B$_3$As$_2$Sb in I$\bar{4}$m2, #119, (001) biaxial strain, ε = +2% by PET-OMAD-S (machine-learned potential) -> energy difference ΔE with respect to the unstrained lattice 8.400 meV per atom, average in-plane stress (tensile positive) 4.357 GPa